DFT results

crystal	space group	functional	atomic volume [Å^3/atom]
HgCd2F6 (mercury cadmium fluoride)	Immm	r2SCAN+rVV10	13.2